Computed values

r²SCAN+rVV10 predicts that ZrO2 with the antipolar Pbca structure (lattice-matched to the polar phase's (111) plane under -1% biaxial strain, in its own preferred orientation by energy) has a mean Bader net atomic charge on zirconium of 2.69 e and a mean Bader net atomic charge on oxygen of -1.34 e.